Simulation summary

We ran hybrid DFT (HSE06) on a neutral missing Al atom in Ag2CuAl (P2/m, monoclinic) (32-atom simulation cell, with respect to the elemental phases) (remark: doubtful: it includes the strain energy of another functional's geometry) and found that its ΔEf is 1.16 eV.

We ran OFR2 on a neutral interstitial C atom in TiRuO3 (R-3, rhombohedral) (40-atom simulation cell, with respect to the elemental phases) (remark: doubtful: it includes the strain energy of another functional's geometry) and found that its ΔEf is 3.68 eV.